DFT results

When InGaSeTe (R3m, rhombohedral) (-2% (0001) biaxial strain) is calculated with SevenNet-0+D3(BJ) (machine-learned potential), the E_strained − E_unstrained is 3.753 meV atom⁻¹ and the mean biaxial stress (tension positive) is -1.038 GPa.